LAK on r²SCAN geometries gives an O atom (neighbours Ga at 1.95 Å (which has 5 O), Zn at 2.01 Å (5 O), Zn at 2.06 Å (3 O), Zn at 2.07 Å (4 O), In at 2.42 Å (6 O); 2.46 Å from the defect) at an O vacancy holding two H (charge +1; as two H on metals; the missing O was bonded to 1 Ga and 3 Zn; nearest metals Zn at 1.8 Å, Zn at 1.9 Å, Zn at 2.6 Å, Ga at 3.1 Å and In at 3.4 Å) in InGaZnO₄ (amorphous) (remark: a learned potential made the glass; the structure isn't a minimum in HSE06; this form is never the stable one in HSE06) an isotropic ¹⁷O hyperfine constant a_iso of -37.3 MHz, a smallest-magnitude ¹⁷O A-tensor principal component of -17.1 MHz, an intermediate-magnitude principal value of the ¹⁷O hyperfine tensor of -17.5 MHz and a largest-magnitude principal value of the ¹⁷O hyperfine tensor of -77.2 MHz. PBE0-D3(BJ)//ωB97X-D3(BJ) predicts that gaseous PH2I (name: iodophosphine) (remark: not checked against measurements) has an adiabatic ionization energy of 9.11 eV, an electron affinity at the fixed neutral geometry of 0.16 eV, an adiabatic electron affinity (EA_a) of 1.24 eV and an E(neutral) − E(anion) at the anion's equilibrium geometry of 2.36 eV. RPBE gives N substituting for W in an off-center position in W₅Si₃ (I4/mcm) (W 4b site) (remark: not checked against measurements; may not be converged with the cell's size) an E_f − E_f,min for N sites, W-rich limit bounded by zero native defect formation energy of 0.51 eV, an E_f − E_f,min for N sites, Si-rich limit bounded by zero native defect formation energy of 0.00 eV and a formation energy above that of the most favorable N site, for chemical potentials at the middle of their allowed range of 0.00 eV. a collision-limit estimate on ωB97M-V//PBE0-D3(BJ) predicts that the gas-phase reaction GaMe2Et → GaMeEt + Me (remark: not checked against measurements) has a log10 of an upper bound on the high-pressure rate constant in s⁻¹ at 200 °C of -17.0, a log10 of an upper bound on the high-pressure rate constant in s⁻¹ at 300 °C of -10.8 and a log10 of an upper bound on the high-pressure rate constant in s⁻¹ at 400 °C of -6.6. HSE06 predicts that an O vacancy with added Cl near the interface of amorphous Al2O3 on bixbyite In2O3(001) (5.2 Å into the amorphous Al2O3 from interface 1) (remark: one site in one model; a nearby site is lower; a lower state of another sort isn't counted; a lower structure may be missing; not checked against measurements) has a chlorine binding energy relative to the gas-phase atom (Fermi level at the valence-band maximum of In₂O₃ in the bixbyite structure, positive if favourable) of 0.88 eV and an energy released on binding a free Cl atom with the Fermi level in the middle of the band gap of bixbyite In₂O₃ of 2.18 eV. r²SCAN+rVV10 on rescaled r²SCAN geometries gives O trapped at a vacancy of Ni in Ni3Al (Pm-3m) (remark: not checked against measurements; run without spin, though r2SCAN would give the crystal moments) a log10 of the vacancy concentration per host atom required to trap 50% of the O at 100 °C of -18.2, a log10 of the vacancy concentration per host atom required to trap 50% of the O at 400 °C of -10.4 and a log10 of the vacancy concentration per host atom required to trap 50% of the O at 800 °C of -6.8. transition-state theory with Eckart tunneling on ωB97M-V//ωB97X-D3(BJ) gives the gas-phase reaction WCl5 + HOSiH2OSiH2OH → W(OSiH2OSiH2OH)Cl4 + HCl (path: proton relay through the neighboring OH; second reactant: a molecular model of a pair of neighbouring silanols; surface modeled: silica) (remark: not checked against measurements; the direct proton transfer may be lower; overstated, as the saddle lies below the reactants; strong spin-orbit coupling is left out) a log10 k at 100 °C (high-pressure limit, k in cm³ molecule⁻¹ s⁻¹) of -11.5, a log10 k at 200 °C (high-pressure limit, k in cm³ molecule⁻¹ s⁻¹) of -12.6, a log10 k at 300 °C (high-pressure limit, k in cm³ molecule⁻¹ s⁻¹) of -13.3 and a log10 k at 400 °C (high-pressure limit, k in cm³ molecule⁻¹ s⁻¹) of -13.7. rev-vdW-DF2 on r²SCAN+rVV10 geometries gives the reaction Si-N + NH3 → Si-NH2 + H-N of one molecule with one Si-N bond in silicon-rich amorphous SiN:H network in which H makes up 13% of the atoms (Si₅₂N₅₆H₁₆ cell) (at one 1.78 Å bond picked as typical, with the attacked Si bonded to 3 N and 1 Si, and the leaving N to 3 Si at angles of 116° and 122° to the bond) (remark: not checked against measurements; the glass is a bond-switching model) an energy of the pre-reaction complex relative to the gas-phase molecule and the bare glass of -0.56 eV. RPBE//rev-vdW-DF2 gives SiClN(CH₃)₂ on the Ru/Si-terminated CsCl-type RuSi(110) surface (remark: the same calculation in rev-vdW-DF2 missed its lab check) a ΔE_form against gas-phase CH₄, NH₃, SiH₄, HCl and H₂ of 0.70 eV. CCSD(T)//ωB97X-D3(BJ) predicts that gas-phase ReOBr fragmenting into ReO and atomic bromine (remark: not checked against measurements; some of this molecule's thresholds have a large triples correction; a ground state's spin is unsure; lacks the spin-orbit correction) has a dissociation energy at 0 K of 4.00 eV. HSE06 on HSE06+D3(BJ) geometries gives an O atom (bonded to 4 Al at 1.90 to 1.96 Å; 6.5 Å into the amorphous Al2O3 from the interface) in a stack of monolayer MoS₂ capped with amorphous Al₂O₃ (remark: one small model of the interface) a q_O (IAO, ground state) of -0.85 e. r²SCAN predicts that the CsCl-type RuAl(110) / 4 atomic planes of Mo2N (fcc metal with ordered N in half of its octahedral holes)(001) / CsCl-type RuAl(110) junction (listed from the bottom up, matched at 7:5:7 surface cells, strained by up to 1.2%, each crystal's close-packed rows turned from the last one's by 9° then 9°) (remark: this method missed its lab check; an idealized interface; it has moments that may be an artifact) has a W_adh of the upper RuAl on Mo₂N of 3.26 J m-2. DD-PBE0 on r²SCAN geometries predicts that an excess Rh atom in non-crystalline InGaZnO₄ (Fermi energy at midgap) (remark: not checked against measurements; a learned potential made the glass) has a stable charge state q of 3 e. ωB97X-D3(BJ) predicts that gaseous Ta(SH)3 (name: tris(sulfanyl)tantalum) (remark: a ground state's spin is unsure; the neutral has a lower form) has a tantalum–sulfur distance (centre to ligand) of 2.289 Å, a min ∠S-Ta-S of 119 degrees and a largest sulfur–tantalum–sulfur bond angle of 121 degrees. HSE06-D3//r²SCAN+rVV10 gives NH3 adsorbed on Si(110), with one H on each top Si atom (coverage 0.80 per nm², intact) (remark: not checked against measurements) a binding energy to the surface (negative if bound) of -0.16 eV. ωB97M-V//ωB97X-D3(BJ) gives the gas-phase ion-pair formation e⁻ + MoOCl(OiPr) → MoO(OiPr)⁺ + Cl⁻ + e⁻ (remark: not checked against measurements) a thermochemical threshold at 0 K of 8.24 eV.